DFT results

At the r2SCAN level, a Ta dopant on an Y site (Ta_{Y}) in AlB2-type B2Y (1 out of 8) shows a lattice constant a of 3.267 Å, a lattice constant c of 3.781 Å, a mean distance from the doped site to its 12 nearest neighbours of 2.591 Å and a change in volume per atom of -4.079 %. At the PBEsol level, ordered In0.5Al0.5Se (P-1) shows a lattice constant a of 6.141 Å, a lattice constant b of 6.292 Å, a lattice constant c of 6.856 Å, a density of 4.814 g/cm³, a mean distance to the nearest neighbour of 2.563 Å and a shortest distance between two atoms of 2.404 Å. According to HSE06, Al3GaInP5 (Imm2) has a lattice constant a of 3.928 Å, a lattice constant b of 3.928 Å, a lattice constant c of 27.80 Å, a density of 3.255 g/cm³, a mean distance to the nearest neighbour of 2.390 Å and a shortest distance between two atoms of 2.370 Å. At the HSE06 level, AlMnSi (Pnma) shows a lattice constant a of 5.979 Å, a lattice constant b of 3.005 Å and a lattice constant c of 7.825 Å. According to r2SCAN, a Zr dopant on a Nb site (Zr_{Nb}) in HfNbTa (P3m1) (1 out of 9) has a lattice constant a of 4.759 Å, a lattice constant c of 2.978 Å, a mean distance from the doped site to its 14 nearest neighbours of 3.192 Å and a change in volume per atom of 1.104 %. According to r2SCAN, a Cl dopant on a Se site (Cl_{Se}) in CrCsSe2 (R-3m) (1 out of 14) has a lattice constant a of 3.916 Å, a lattice constant c of 24.06 Å, a mean distance from the doped site to its 3 nearest neighbours of 2.784 Å and a change in volume per atom of 0.747 %. At the r2SCAN level, Sr4Mg3Ag (P4/mmm) shows a lattice constant a of 4.112 Å, a lattice constant c of 16.48 Å, a density of 3.166 g/cm³, a mean distance to the nearest neighbour of 3.537 Å and a shortest distance between two atoms of 3.449 Å. According to r2SCAN+rVV10, InSiTe3 (P-31m) has a lattice constant a of 7.076 Å and a lattice constant c of 7.212 Å.